Computed values

At the PBEsol ΔSCF on r²SCAN+rVV10 geometries level, a surface Hf atom (bonded to 4 O, and to N of the adsorbate; 0.8 Å below the adsorbate-free surface's top heavy atom) beside intact adsorbed HfCp(NMe2)3 on clean monoclinic HfO2(001) surface (coverage 0.95 per nm²) (remark: its lab check passed, but had no case like this; the surface is metastable, as it has a lower form; partly dissociated, with a bond stretched by over 18%; a bond of the surface opens; less sure, as electrons probably drifted into a level that the hole pulls down; less sure for a transition metal in a compound) shows an EB(Hf 4f7/2) − EB(substrate Hf 4f7/2) of -0.09 eV.